Compound; System; Functional; Remark; Minimum segregation energy over all sites, relative to a substitutional site in bulk NiAl (negative if bound) [eV]
Al-site Co at the [1-10] symmetric tilt Σ3 (111) grain boundary in CsCl-type NiAl; one impurity atom per 0.57 nm²; PBEsol; not checked against measurements; -0.07